Calculated properties

Formula & Space group & System & Theory & Remark & Electron affinity [eV] \\
\hline
Ag$_{2}$Cr$_{2}$GeS$_{6}$ & #12 & (001) slab, terminated by half a plane of Ag over 3 S, from the bulk band edges & r2SCAN & - & 2.86 \\
Ba$_{2}$SmOsO$_{6}$ & #225 & (100) slab, terminated by O over 2 Ba, from the bulk band edges & HSE06 & 4f levels left out & 1.69 \\
HgP$_{2}$ & #194 & (0001) slab, terminated by half a plane of Hg over P, from the bulk band edges & r²SCAN+rVV10 & - & 4.64 \\
antarcticite (CaCl$_{2}$·6H$_{2}$O) & - & (0001) slab, terminated by Cl over 3 H, from the bulk band edges & r²SCAN+rVV10 & - & 3.08 \\
Lu2TiO5 & Pnma & (001) surface, ending in LuO over O, from the bulk band edges & HSE06 & - & 1.38 \\
MgZnS2 & Pna21 & (100) surface, ending in MgZnS2 over MgZnS2, from the bulk band edges & r2SCAN & - & 3.07 \\
RbBaMnO$_{4}$ & #62 & (101) slab, terminated by 2 O over Rb, from the bulk band edges & HSE06 & - & 1.93 \\
Sr$_{2}$Cu$_{3}$O$_{4}$Br$_{2}$ & #139 & (112) slab, terminated by Sr over CuO$_{2}$Br$_{2}$, from the bulk band edges & HSE06 & - & 2.27 \\